compound & symmetry & system & theory & remark & relative energy vs. Pmmm ordering [meV per atom] \\
\hline
IrRh & #123 & - & PET-OMat-S (machine-learned potential) & - & -4.271 \\
Ti2CN & Pmmm & P4/mmm order & TPSS & doubtful: it includes the strain energy of another functional's geometry & -14.15 \\
Sc3InN4 & C2/c & - & PBEsol & - & -5.830 \\
Al₄Co₂MnNi & #65 & Cmmm chemical order, 71% hetero-pairs & revPBE & doubtful: it includes the strain energy of another functional's geometry & 9.711 \\
AlIn₃N₆Sc₂ & #69 & Fmmm chemical order, 67% hetero-pairs & PBE & - & -2.342 \\
Fe2PtPd & Cmcm & - & EAM (force field) & - & 0.831 \\
Fe2CoCu & Cmcm & - & PET-OMat-S (machine-learned potential) & - & -6.351 \\
TiAl (titanium monoaluminide) & #25 & - & SCAN & doubtful: it includes the strain energy of another functional's geometry & -35.87 \\
ScIn2AlN4 & Pmm2 & - & PBE & - & -39.76 \\
Si₄TaTi₂Zr & #65 & - & PET-MAD-S 1.6 (machine-learned potential) & - & -9.568 \\
CsCdI2Br & C2 & - & PBE+SOC & - & 4.727 \\